Q: What does HSEsol give for the (101) face of tetragonal Ba5AgZn4 (P4/mmm) (film 11.8 angstroms in thickness) (remark: doubtful: it includes the strain energy of another functional's geometry)?
A: The surface energy is 0.59 J/m².

Q: What does HSE06 give for orthorhombic V11Ir (Immm) (remark: doubtful: it includes the strain energy of another functional's geometry)?
A: The formation energy is -0.24 eV per atom.

Task: estimate the BEEF-vdW result for a neutral Mg vacancy in SrMg2Pd (Cmcm) (32-atom cell).
Answer: density of states within about 0.4 eV of the Fermi level 0.544 states/eV per atom

Q: What does r2SCAN give for a neutral Ni-on-Ga antisite (site 2 of 3) in Ni4AuGa3 (P4/mmm) (32-atom cell, from the pure elements)?
A: The formation energy is 1.05 eV.

Q: What does TPSSh give for a neutral indium antisite on the aluminum site (InAl) (site 1 of 3) in orthorhombic In3GaAl3P7 (Imm2) (28-atom simulation cell)?
A: The computed widest gap near the Fermi level is 2.080 eV and the computed gap between filled and empty levels is 2.080 eV.

Task: estimate the PBEsol result for a neutral vacancy on the indium sublattice (VIn) in tetragonal BaInP (P4/nmm) (24-atom simulation cell) (remark: doubtful: the average over energy may be far from the value at the Fermi level itself, and can even change the other way).
Answer: density of states within about 0.4 eV of the Fermi level 0.502 states/eV per atom

Task: estimate the r²SCAN+rVV10 result for a cadmium atom occupying a chromium lattice site (CdCr) in cubic Cr3Si (Pm-3n) (1/24 substitution).
Answer: density of states within about 0.4 eV of the Fermi level 0.702 states/eV per atom

Task: estimate the r2SCAN result for the (110) face of tetragonal RuCoNi (I4mm) (film 10.8 angstroms in thickness).
Answer: computed band gap 0.00 eV

Task: estimate the r²SCAN+rVV10 result for a copper atom occupying a hafnium lattice site (CuHf) in 1T-HfS2 (P-3m1) (1/9 substitution).
Answer: substitution energy 7.08 eV

Q: What does r²SCAN+SOC give for the (001) surface of LaRhIn2 (Cmcm) (15.8 Å film)?
A: The work function is 4.03 eV.

Task: estimate the r2SCAN result for a tungsten atom occupying a germanium lattice site (WGe) in tetragonal GeSe2 (I-42d) (1/10 substitution).
Answer: substitution energy 1.12 eV

Task: estimate the MACE-MPA-0 (machine-learned potential) result for TaNi3Al2 (P4/mmm).
Answer: volume 12.7 Å³ per atom

Q: What does HSE06 give for the (100) face of tetragonal RbNaS (P4/nmm) (film 7.0 angstroms in thickness)?
A: The computed band gap is 2.50 eV.

Q: What does r2SCAN give for orthorhombic Y2GaAu (Amm2)?
A: The computed band gap is 0.00 eV.

Q: What does r2SCAN give for a neutral silicon antisite on the zinc site (SiZn) (site 3 of 3) in tetragonal Sr2Zn4GeSi3 (P-4m2) (30-atom simulation cell)?
A: The mean outward shift of the defect site's first shell of neighbours is -0.017 Å and the largest shift of a host atom is 0.104 Å.

Q: What does r2SCAN give for a film with its surfaces parallel to the (100) planes of MgNi2Si2 (thickness: approx. 11 Å, indexing: ordered cell)?
A: The work function is 4.66 eV.

Q: What does HSE12s give for the (11-20) face of rhombohedral BaSrNCl (R3m) (film 7.9 angstroms in thickness)?
A: The computed band gap is 1.52 eV.

Task: estimate the HSE06 result for orthorhombic In3Al2PAs4 (Imm2).
Answer: lattice constant a 4.150 Å, lattice constant b 4.161 Å, lattice constant c 29.49 Å, density 4.754 g/cm³, mean distance to the nearest neighbour 2.516 Å and mean distance from Al to its 4 nearest neighbours 2.464 Å

Task: estimate the TPSS result for tetragonal TaRhCo2 (P4/mmm).
Answer: density of states within about 0.4 eV of the Fermi level 0.899 states/eV per atom

Q: What does r2SCAN give for a neutral Nb vacancy (site 3 of 3) in TiNb5Mo6 (Immm) (24-atom cell, from the pure elements)?
A: The formation energy is 4.57 eV.

Q: What does r2SCAN give for a lanthanum atom occupying a strontium lattice site (LaSr) (3-fold site) in orthorhombic Sr5Pd2In (Fmmm) (1/20 substitution)?
A: The lattice constant a is 11.81 Å, the lattice constant b is 11.86 Å, the lattice constant c is 15.40 Å, the mean distance from the doped site to its 3 nearest neighbours is 3.021 Å and the change in volume per atom is -0.305 %.

Q: What does r2SCAN give for the (100) face of tetragonal WTi3C4 (I4/mmm) (film 6.4 angstroms in thickness)?
A: The surface energy is 1.61 J/m².

Q: What does HSE06 give for orthorhombic Ba2HgAsP (Cmc21)?
A: The energy of mixing from Ba2HgAs2 and Ba2HgP2 in the Cmc21 structure is -5.782 meV/atom.

Q: What does HSE06 give for monoclinic Ga4AlN2As3 (Cm)?
A: The density of states within about 0.4 eV of the Fermi level is 0.061 states/eV per atom.